{"formula": "PtPd2Ge4", "sg": "P-1", "xc": "rMS-RPBEl", "mean density of states in a window of roughly ±0.4 eV centred on EF [states/eV per atom]": 0.345}
{"formula": "La2Zn5Al3", "sg": "C222", "case": "Si_Al defect (5-fold site), 1 in every 9 substituted", "xc": "r2SCAN+SOC", "mean density of states in a window of roughly ±0.4 eV centred on EF [states/eV per atom]": 0.385}
{"formula": "Ti7TaC4", "sg": "R3m", "xc": "r2SCAN meta-GGA", "mean density of states in a window of roughly ±0.4 eV centred on EF [states/eV per atom]": 0.546}
{"formula": "Rh7Pt", "sg": "Fm-3m", "xc": "optB88-vdW", "mean density of states in a window of roughly ±0.4 eV centred on EF [states/eV per atom]": 1.438}
{"formula": "Nb3Mo3SnGe", "sg": "R3", "case": "N_i× defect, 32 atoms per supercell", "xc": "r2SCAN+SOC", "mean density of states in a window of roughly ±0.4 eV centred on EF [states/eV per atom]": 0.429}
{"formula": "Ni6Cu4AlGa", "sg": "C2/m", "xc": "r2SCAN meta-GGA", "mean density of states in a window of roughly ±0.4 eV centred on EF [states/eV per atom]": 0.455}
{"formula": "La2YSb2", "sg": "P4/mbm", "case": "C_i× defect, 30 atoms per supercell", "xc": "DFT (PBEsol)", "mean density of states in a window of roughly ±0.4 eV centred on EF [states/eV per atom]": 0.777}
{"formula": "CsCl-type TiRu", "xc": "optB88-vdW", "mean density of states in a window of roughly ±0.4 eV centred on EF [states/eV per atom]": 0.327}